| Crystal | System | Theory | Remark | Solution energy (taking up wurtzite BeO and giving off wurtzite ZnO) [eV per Be] |
|---|---|---|---|---|
| unsupported w-ZnO(0001) film (P6_3mc, 7 cation layers) | 2×2 cell of 36 Å², terminated by 2 OH⁻ (positive face) and 2 H⁺ (negative face), with 1 Zn replaced by Be in the surface cation layer at the positive face | PBEsol on r2SCAN+rVV10 geometries | not checked against measurements | 0.537 |